{"formula": "BaIrZn3", "sg": "Imma, no. 74", "xc": "DFT (r2SCAN)", "modulus of the iridium nuclear quadrupole coupling e²Qq/h [MHz]": 114, "highest ν_NQR(Ir) [MHz]": 63.7}
{"formula": "CsF6Te", "sg": "R-3m, no. 166", "xc": "DFT (r2SCAN)", "fluorine 2p occupation number per atom": 5.5, "occupied F 2p band centre relative to the VBM [eV]": -4.88}